Simulation summary

SnF₄ (bulk) (I4/mmm), etch reaction SnF4(s) + 4 HCOOH(g) → Sn(HCOO)4(g) + 4 HF(g)
functional: RPBE//r²SCAN+rVV10
remark: only r2SCAN+rVV10 has a lab check's verdict
overall reaction energy per atom removed: 0.67 eV

HfF₄ (bulk) (C2/c), etch reaction HfF4(s) + 4 NH3(g) → Hf(NH2)4(g) + 4 HF(g)
functional: rev-vdW-DF2//r²SCAN+rVV10
remark: only r2SCAN+rVV10 has a lab check's verdict
overall reaction energy per atom removed: 6.84 eV

bare (0001) face of alpha-phase Al₂O₃, reaction Al* + 3 CH3SH(g) → Al vacancy holding 3 H + Al(SCH3)3(g) at a top Al atom (originally bonded to 3 O), surface area of 1.37 nm² per cell
functional: rev-vdW-DF2//r²SCAN+rVV10
remark: r2SCAN+rVV10 missed its lab check on which materials etch
overall reaction energy per atom removed: 0.30 eV

CaF₂ (bulk) (Fm-3m), etch reaction CaF2(s) + 2 HI(g) → CaI2(g) + 2 HF(g)
functional: RPBE//r²SCAN+rVV10
remark: only r2SCAN+rVV10 has a lab check's verdict
overall reaction energy per atom removed: 2.75 eV